First-principles data

Q: What does HSE06 give for Al2 Ba1 Nb2 O10 Sr1 (No. 5)?
A: The mean distance from Sr to its 7 nearest neighbours is 2.573 Å and the mean distance from Ba to its 7 nearest neighbours is 2.686 Å.

Q: What does r²SCAN give for Au3 Ba1 Sr1 (No. 38)?
A: The mean distance from Sr to its 7 nearest neighbours is 3.349 Å.